When the (100) surface plane of Ru2CSi (space group P21) (8.8 Å thick film) is calculated with GGA-PBEsol, the surface formation energy is 2.15 J m⁻².